When the gas-phase dissociative ionization e⁻ + ScCl2(SH) → ScCl2⁺ + SH + 2 e⁻ is calculated with PBE0-D3(BJ)//ωB97X-D3(BJ) (remark: not checked against measurements), the thermochemical threshold energy at 0 K is 11.01 eV.